Calculated properties

- monoclinic strontium scandate [C2/m]: HSE06+D3(BJ) calculated smallest direct gap 5.121 eV
- tetragonal NbRh3In2 [P4/mmm]: HSE03 density of electronic states g(E) within roughly 0.2 eV on either side of the Fermi level 0.447 states/eV per atom, Hill-averaged shear modulus GH 75.36 GPa, Young's modulus (Voigt–Reuss–Hill average) 199.2 GPa, single-crystal elastic constant C11 272.3 GPa, single-crystal elastic constant C12 127.8 GPa, single-crystal elastic constant C13 153.9 GPa
- MnCo3Ga4 [P4/mmm], +3% uniaxial strain along [001]: HSE net magnetization 0.88 μB per atom
- rhombohedral HgPb3STe3 [R3m]: rev-vdW-DF2 harmonic average of the effective mass of holes over crystal directions 0.262 m₀
- CsCu2BiCl6 [R-3]: SCAN calculated energy gap 2.15 eV
- orthorhombic MgB2C2 [Pnnm]: HSE calculated smallest direct gap 2.634 eV
- trigonal VWCN [P3m1]: GGA-PBEsol bulk modulus K 369 GPa
- orthorhombic ordered Mg0.5Zn0.5Te [Pmc21]: r²SCAN+D3(BJ)-ATM E_form -0.77 eV atom⁻¹